Computed values

Calculations on wurtzite Ga0.75Sc0.25N alloyed with Lu at 8.33% of the cation sites (0 GPa, one Ga32Sc12Lu4N48 quasirandom supercell, spatially uniform +P to −P switching through P6_3/mmc) with r2SCAN+rVV10 yield a mean anion displacement relative to the cations of 1.172 angstrom and an effective anion charge averaged over the switching path of -3.02 e.
Calculations on lanthanum-doped Hf0.5Zr0.5O2 in the polar Pca2_1 phase, La on 6.25% of cation sites with compensating V_O on 1.56% of O sites ((111) film, +2% biaxial strain, Hf15Zr15La2O63 SQS cell, homogeneous polarization switching via Pbcm with O crossing the cation planes) with r2SCAN+rVV10 yield a mean anion displacement relative to the cations of 0.750 angstrom and an effective anion charge averaged over the switching path of -2.03 e.
Calculations on polar orthorhombic (Pca21) ZrO2 with Y on 6.25% of the cation sites and compensating vacancies on 1.56% of the O sites ((001) film at +1% biaxial strain, one quasi-random Zr30Y2O63 cell, uniform polarization reversal with the polar and spacer layers swapping roles) with r2SCAN+rVV10 yield a mean anion displacement relative to the cations of 0.506 angstrom and an effective anion charge averaged over the switching path of -1.93 e.
With r2SCAN+rVV10, we obtain for GaN (wurtzite), Sr content 12.5% and Ti content 12.5% of cation sites (0 GPa, one Ga36Sr6Ti6N48 quasirandom supercell, spatially uniform +P to −P switching through P6_3/mmc) a mean anion displacement relative to the cations of 1.258 angstrom and an effective anion charge averaged over the switching path of -3.03 e.
Calculations on yttrium-doped Hf0.5Zr0.5O2 in the polar Pca2_1 phase, Y on 6.25% of cation sites with compensating V_O on 1.56% of O sites ((001) film, -2% biaxial strain, Hf15Zr15Y2O63 SQS cell, homogeneous polarization switching via Pbcm with O crossing the cation planes) with r2SCAN+rVV10 yield a mean anion displacement relative to the cations of 0.700 angstrom and an effective anion charge averaged over the switching path of -1.97 e.
Calculations on polar orthorhombic (Pca21) HfO2 with Ba on 6.25% of the cation sites and compensating vacancies on 3.12% of the O sites (stress-free, one quasi-random Hf30Ba2O62 cell, uniform polarization reversal with oxygen crossing the cation planes, through Pbcm) with r2SCAN+rVV10 yield a mean anion displacement relative to the cations of 0.647 angstrom and an effective anion charge averaged over the switching path of -2.06 e.
Calculations on polar orthorhombic (Pca21) HfO2 with Ca on 3.12% of the cation sites and compensating vacancies on 1.56% of the O sites ((001) film at -1% biaxial strain, one quasi-random Hf31CaO63 cell, uniform polarization reversal through the tetragonal structure) with r2SCAN+rVV10 yield a mean anion displacement relative to the cations of 0.549 angstrom and an effective anion charge averaged over the switching path of -1.99 e.
With r2SCAN+rVV10, we obtain for polar orthorhombic (Pca21) ZrO2 with Ge on 6.25% of the cation sites ((111) film at -2% biaxial strain, one quasi-random Zr30Ge2O64 cell, uniform polarization reversal with the polar and spacer layers swapping roles) a mean anion displacement relative to the cations of 0.486 angstrom and an effective anion charge averaged over the switching path of -1.95 e.
Calculations on strontium-doped ZrO2 in the polar Pca2_1 phase, Sr on 3.12% of cation sites with compensating V_O on 1.56% of O sites ((111) layer under equibiaxial strain of -2%, one Zr31SrO63 special quasi-random cell, domain-wall-free polarization reversal through the tetragonal phase) with r2SCAN+rVV10 yield a mean anion displacement relative to the cations of 0.555 angstrom and an effective anion charge averaged over the switching path of -1.98 e.
Calculations on strontium-doped HfO2 in the polar Pca2_1 phase, Sr on 3.12% of cation sites with compensating V_O on 1.56% of O sites (uniform switching with polar-spacer interchange, (111) film, ε_biax = +3%, one quasirandom Hf31SrO63 cell) with r2SCAN+rVV10 yield a mean anion displacement relative to the cations of 0.467 angstrom and an effective anion charge averaged over the switching path of -1.93 e.
Calculations on scandium-doped ZrO2 in the polar Pca2_1 phase, Sc on 6.25% of cation sites with compensating V_O on 1.56% of O sites ((001) layer under equibiaxial strain of -1%, one Zr30Sc2O63 special quasi-random cell, domain-wall-free polarization reversal through the tetragonal phase) with r2SCAN+rVV10 yield a mean anion displacement relative to the cations of 0.556 angstrom and an effective anion charge averaged over the switching path of -2.01 e.
Calculations on Ti-substituted Pca2₁ Hf0.5Zr0.5O2, 6.25% of cation sites ((111) layer under equibiaxial strain of -2%, one Hf15Zr15Ti2O64 special quasi-random cell, domain-wall-free polarization reversal through the tetragonal phase) with r2SCAN+rVV10 yield a mean anion displacement relative to the cations of 0.597 angstrom and an effective anion charge averaged over the switching path of -1.97 e.
With r2SCAN+rVV10, we obtain for the polar Pca2₁ phase of ZrO2 with 3.12 cat.% Ga and 3.12 cat.% Nb (0 GPa, one Zr30GaNbO64 quasirandom supercell, spatially uniform +P to −P switching, cross-plane oxygen motion through Pbcm) a mean anion displacement relative to the cations of 0.722 angstrom and an effective anion charge averaged over the switching path of -2.02 e.
With r2SCAN+rVV10, we obtain for Si-doped polar orthorhombic (Pca2_1) ZrO2 with Si on 3.12% of the cation sites and uncompensated vacancies on 1.56% of the O sites (0 GPa, one Zr31SiO63 quasirandom supercell, spatially uniform +P to −P switching, cross-plane oxygen motion through Pbcm) a mean anion displacement relative to the cations of 0.738 angstrom and an effective anion charge averaged over the switching path of -2.04 e.
With r2SCAN+rVV10, we obtain for Hf0.5Zr0.5O2 in space group Pca2₁ (No. 29) (uniform switching with polar-spacer interchange, (111) film, ε_biax = +1%, one quasirandom Hf16Zr16O64 cell) a mean anion displacement relative to the cations of 0.557 angstrom and an effective anion charge averaged over the switching path of -1.95 e.
Calculations on zirconium-doped Pca2_1 HfO2 (75% of cation sites) with the dopants filling neighbouring cation planes perpendicular to the polar c axis successively (Zr24Hf8O64 cell at zero stress, coherent polarization reversal in which polar layers become spacers and vice versa) with r2SCAN+rVV10 yield a mean anion displacement relative to the cations of 0.575 angstrom and an effective anion charge averaged over the switching path of -1.96 e.